First-principles data

Task: estimate the r2SCAN meta-GGA result for Ca2Pd4As3 [I-4m2].
Answer: bare conduction-electron plasma energy Ep 3.46 eV, unscreened plasma energy (minimum over polarisation directions) 2.29 eV, lowest plasmon frequency 14.04 eV, −ε1/ε2 at 633 nm 0.20, fraction of incident sunlight absorbed by an opaque specimen 48 % and light transmittance τv of a 10 nm layer 36 %

Q: What does r2SCAN+rVV10 give for Y2PtSb (yttrium platinum antimonide) [Amm2]?
A: The bare conduction-electron plasma energy Ep is 3.23 eV, the unscreened plasma energy (minimum over polarisation directions) is 2.31 eV, the lowest plasmon frequency is 13.71 eV, the fraction of incident sunlight absorbed by an opaque specimen is 54 %, the light transmittance τv of a 10 nm layer is 27 % and the hyperbolic window width is 0.07 eV.

Q: What does r2SCAN meta-GGA give for intermetallic CoIrPd [Pmmn]?
A: The bare conduction-electron plasma energy Ep is 5.01 eV, the unscreened plasma energy (minimum over polarisation directions) is 4.34 eV, the −ε1/ε2 at 633 nm is 0.52, the fraction of incident sunlight absorbed by an opaque specimen is 27 %, the light transmittance τv of a 10 nm layer is 13 % and the hyperbolic window width is 0.00 eV.

Q: What does r2SCAN meta-GGA give for intermetallic YSc8 [I4/mmm]?
A: The bare conduction-electron plasma energy Ep is 2.92 eV, the unscreened plasma energy (minimum over polarisation directions) is 2.73 eV, the lowest plasmon frequency is 12.73 eV, the −ε1/ε2 at 633 nm is 0.20, the fraction of incident sunlight absorbed by an opaque specimen is 47 % and the light transmittance τv of a 10 nm layer is 40 %.

Q: What does r2SCAN meta-GGA give for Y2NiAl4Ge2 (yttrium nickel aluminum germanide) [I4/mmm]?
A: The bare conduction-electron plasma energy Ep is 3.82 eV, the unscreened plasma energy (minimum over polarisation directions) is 1.88 eV, the lowest plasmon frequency is 15.77 eV, the fraction of incident sunlight absorbed by an opaque specimen is 48 %, the light transmittance τv of a 10 nm layer is 25 % and the hyperbolic window width is 0.26 eV.

Task: estimate the r2SCAN meta-GGA result for intermetallic Pd8AuZn2 [C2/m].
Answer: bare conduction-electron plasma energy Ep 4.18 eV, unscreened plasma energy (minimum over polarisation directions) 3.91 eV, −ε1/ε2 at 633 nm 0.54, fraction of incident sunlight absorbed by an opaque specimen 32 %, light transmittance τv of a 10 nm layer 26 % and hyperbolic window width 0.00 eV

Task: estimate the r2SCAN meta-GGA result for Pd6Ge2S [P-62m].
Answer: bare conduction-electron plasma energy Ep 3.89 eV, lowest plasmon frequency 15.32 eV, −ε1/ε2 at 633 nm 0.23, fraction of incident sunlight absorbed by an opaque specimen 41 %, light transmittance τv of a 10 nm layer 26 % and hyperbolic window width 0.00 eV

Task: estimate the r2SCAN meta-GGA result for FeB4 [Pnnm].
Answer: bare conduction-electron plasma energy Ep 2.99 eV, unscreened plasma energy (minimum over polarisation directions) 2.41 eV, lowest plasmon frequency 9.16 eV, fraction of incident sunlight absorbed by an opaque specimen 58 %, light transmittance τv of a 10 nm layer 41 % and hyperbolic window width 0.00 eV

Q: What does r2SCAN meta-GGA give for intermetallic Sr2Ag4ZnIn3 [P-4m2]?
A: The bare conduction-electron plasma energy Ep is 5.23 eV, the unscreened plasma energy (minimum over polarisation directions) is 4.37 eV, the lowest plasmon frequency is 9.49 eV, the −ε1/ε2 at 633 nm is 1.4, the fraction of incident sunlight absorbed by an opaque specimen is 25 % and the light transmittance τv of a 10 nm layer is 39 %.

Q: What does r2SCAN meta-GGA give for intermetallic Mg2PdCu [P4/mmm]?
A: The bare conduction-electron plasma energy Ep is 7.92 eV, the unscreened plasma energy (minimum over polarisation directions) is 7.77 eV, the lowest plasmon frequency is 8.00 eV, the −ε1/ε2 at 633 nm is 1.7, the fraction of incident sunlight absorbed by an opaque specimen is 20 % and the light transmittance τv of a 10 nm layer is 40 %.

Q: What does r2SCAN meta-GGA give for Ti3RhSi3 [Cmcm]?
A: The bare conduction-electron plasma energy Ep is 2.49 eV, the unscreened plasma energy (minimum over polarisation directions) is 2.08 eV, the lowest plasmon frequency is 19.31 eV, the −ε1/ε2 at 633 nm is 0.00, the fraction of incident sunlight absorbed by an opaque specimen is 44 % and the light transmittance τv of a 10 nm layer is 26 %.

Task: estimate the r2SCAN meta-GGA result for intermetallic DyZnAl [P6_3/mmc].
Answer: bare conduction-electron plasma energy Ep 4.39 eV, unscreened plasma energy (minimum over polarisation directions) 3.81 eV, lowest plasmon frequency 13.83 eV, −ε1/ε2 at 633 nm 0.30, fraction of incident sunlight absorbed by an opaque specimen 45 % and light transmittance τv of a 10 nm layer 43 %

Task: estimate the r2SCAN meta-GGA result for intermetallic Y4Ni3Ru [P4/mmm].
Answer: bare conduction-electron plasma energy Ep 4.76 eV, unscreened plasma energy (minimum over polarisation directions) 4.39 eV, lowest plasmon frequency 10.46 eV, −ε1/ε2 at 633 nm 0.23, fraction of incident sunlight absorbed by an opaque specimen 41 % and light transmittance τv of a 10 nm layer 35 %

Task: estimate the r2SCAN meta-GGA result for intermetallic NbV2Au2 [I4/mmm].
Answer: bare conduction-electron plasma energy Ep 3.30 eV, lowest plasmon frequency 12.23 eV, fraction of incident sunlight absorbed by an opaque specimen 41 %, light transmittance τv of a 10 nm layer 15 % and average interband contribution to Im(ε) in the 800–2500 nm range 40

Q: What does r2SCAN+rVV10 give for RhSe4 (rhodium selenide) [P2_1/c]?
A: The bare conduction-electron plasma energy Ep is 2.22 eV, the unscreened plasma energy (minimum over polarisation directions) is 0.88 eV, the lowest plasmon frequency is 20.21 eV, the fraction of incident sunlight absorbed by an opaque specimen is 59 %, the light transmittance τv of a 10 nm layer is 26 % and the hyperbolic window width is 0.09 eV.

Q: What does r2SCAN meta-GGA give for intermetallic Ti2Pt3Cu4 [C2/m]?
A: The bare conduction-electron plasma energy Ep is 3.72 eV, the unscreened plasma energy (minimum over polarisation directions) is 3.08 eV, the lowest plasmon frequency is 12.83 eV, the fraction of incident sunlight absorbed by an opaque specimen is 43 %, the light transmittance τv of a 10 nm layer is 14 % and the hyperbolic window width is 0.00 eV.

Task: estimate the r2SCAN meta-GGA result for ZrTa2NbB4 (zirconium tantalum niobium boride) [Pmm2].
Answer: bare conduction-electron plasma energy Ep 3.89 eV, unscreened plasma energy (minimum over polarisation directions) 2.94 eV, lowest plasmon frequency 21.80 eV, fraction of incident sunlight absorbed by an opaque specimen 46 %, light transmittance τv of a 10 nm layer 26 % and hyperbolic window width 0.00 eV

Task: estimate the r2SCAN meta-GGA result for Pd8B2Sb [C2/m].
Answer: bare conduction-electron plasma energy Ep 4.46 eV, unscreened plasma energy (minimum over polarisation directions) 3.88 eV, −ε1/ε2 at 633 nm 0.44, fraction of incident sunlight absorbed by an opaque specimen 36 %, light transmittance τv of a 10 nm layer 29 % and hyperbolic window width 0.00 eV

Q: What does r2SCAN meta-GGA give for intermetallic Y4AgAl3 [P4/mmm]?
A: The bare conduction-electron plasma energy Ep is 2.95 eV, the unscreened plasma energy (minimum over polarisation directions) is 2.49 eV, the lowest plasmon frequency is 12.96 eV, the −ε1/ε2 at 633 nm is 0.10, the fraction of incident sunlight absorbed by an opaque specimen is 43 % and the light transmittance τv of a 10 nm layer is 20 %.

Task: estimate the r2SCAN meta-GGA result for Hf2TaAlB8 (hafnium tantalum aluminum boride) [P6/mmm].
Answer: bare conduction-electron plasma energy Ep 4.73 eV, unscreened plasma energy (minimum over polarisation directions) 4.21 eV, lowest plasmon frequency 22.85 eV, fraction of incident sunlight absorbed by an opaque specimen 43 %, light transmittance τv of a 10 nm layer 20 % and hyperbolic window width 0.00 eV

Q: What does r2SCAN meta-GGA give for Au5Zn4Ga [P4/mmm]?
A: The bare conduction-electron plasma energy Ep is 8.10 eV, the unscreened plasma energy (minimum over polarisation directions) is 7.87 eV, the lowest plasmon frequency is 11.70 eV, the −ε1/ε2 at 633 nm is 0.94, the fraction of incident sunlight absorbed by an opaque specimen is 19 % and the light transmittance τv of a 10 nm layer is 20 %.

Q: What does r2SCAN meta-GGA give for Ba5Ga2Al3Ge [P-6m2]?
A: The bare conduction-electron plasma energy Ep is 2.05 eV, the unscreened plasma energy (minimum over polarisation directions) is 1.46 eV, the lowest plasmon frequency is 9.93 eV, the fraction of incident sunlight absorbed by an opaque specimen is 49 %, the light transmittance τv of a 10 nm layer is 26 % and the hyperbolic window width is 0.00 eV.

Q: What does r2SCAN meta-GGA give for intermetallic MgHfCo2 [P4/mmm]?
A: The bare conduction-electron plasma energy Ep is 2.79 eV, the lowest plasmon frequency is 14.60 eV, the fraction of incident sunlight absorbed by an opaque specimen is 44 %, the light transmittance τv of a 10 nm layer is 22 % and the average interband contribution to Im(ε) in the 800–2500 nm range is 36.

Q: What does r2SCAN meta-GGA give for Y6MgRh2 [Immm]?
A: The bare conduction-electron plasma energy Ep is 1.57 eV, the unscreened plasma energy (minimum over polarisation directions) is 1.18 eV, the lowest plasmon frequency is 11.58 eV, the −ε1/ε2 at 633 nm is 0.13, the fraction of incident sunlight absorbed by an opaque specimen is 42 % and the light transmittance τv of a 10 nm layer is 26 %.

Q: What does r2SCAN meta-GGA give for HoCu2Si2 (holmium copper silicide) [I4/mmm]?
A: The bare conduction-electron plasma energy Ep is 5.06 eV, the unscreened plasma energy (minimum over polarisation directions) is 5.01 eV, the lowest plasmon frequency is 17.00 eV, the −ε1/ε2 at 633 nm is 0.01, the fraction of incident sunlight absorbed by an opaque specimen is 46 % and the light transmittance τv of a 10 nm layer is 29 %.

Task: estimate the r2SCAN meta-GGA result for intermetallic V2Ru5Ir [Cm].
Answer: bare conduction-electron plasma energy Ep 4.67 eV, unscreened plasma energy (minimum over polarisation directions) 4.44 eV, lowest plasmon frequency 10.83 eV, fraction of incident sunlight absorbed by an opaque specimen 31 %, light transmittance τv of a 10 nm layer 7 % and hyperbolic window width 0.00 eV

Q: What does r2SCAN meta-GGA give for intermetallic CaAg2Zn3 [P6/mmm]?
A: The bare conduction-electron plasma energy Ep is 6.73 eV, the unscreened plasma energy (minimum over polarisation directions) is 6.26 eV, the lowest plasmon frequency is 9.56 eV, the −ε1/ε2 at 633 nm is 1.6, the fraction of incident sunlight absorbed by an opaque specimen is 22 % and the light transmittance τv of a 10 nm layer is 40 %.

Q: What does r2SCAN meta-GGA give for intermetallic Y5CuGa4 [P4/mmm]?
A: The bare conduction-electron plasma energy Ep is 3.23 eV, the unscreened plasma energy (minimum over polarisation directions) is 2.40 eV, the lowest plasmon frequency is 13.44 eV, the −ε1/ε2 at 633 nm is 0.09, the fraction of incident sunlight absorbed by an opaque specimen is 41 % and the light transmittance τv of a 10 nm layer is 19 %.

Task: estimate the r2SCAN meta-GGA result for Yb3Pd2Ga9 [Immm].
Answer: bare conduction-electron plasma energy Ep 2.90 eV, unscreened plasma energy (minimum over polarisation directions) 2.62 eV, lowest plasmon frequency 14.30 eV, fraction of incident sunlight absorbed by an opaque specimen 41 %, light transmittance τv of a 10 nm layer 16 % and hyperbolic window width 0.00 eV

Q: What does r2SCAN meta-GGA give for intermetallic Zr2IrPt [Pmc2_1]?
A: The bare conduction-electron plasma energy Ep is 3.35 eV, the unscreened plasma energy (minimum over polarisation directions) is 3.01 eV, the lowest plasmon frequency is 13.72 eV, the fraction of incident sunlight absorbed by an opaque specimen is 46 %, the light transmittance τv of a 10 nm layer is 22 % and the hyperbolic window width is 0.00 eV.

Task: estimate the r2SCAN meta-GGA result for intermetallic HfCoNi2 [P4/mmm].
Answer: bare conduction-electron plasma energy Ep 3.43 eV, unscreened plasma energy (minimum over polarisation directions) 3.29 eV, lowest plasmon frequency 15.74 eV, fraction of incident sunlight absorbed by an opaque specimen 43 %, light transmittance τv of a 10 nm layer 9 % and hyperbolic window width 0.00 eV

Q: What does r2SCAN meta-GGA give for Ti8CuC4 [C2/m]?
A: The bare conduction-electron plasma energy Ep is 2.28 eV, the unscreened plasma energy (minimum over polarisation directions) is 1.83 eV, the lowest plasmon frequency is 15.47 eV, the fraction of incident sunlight absorbed by an opaque specimen is 48 %, the light transmittance τv of a 10 nm layer is 36 % and the hyperbolic window width is 0.00 eV.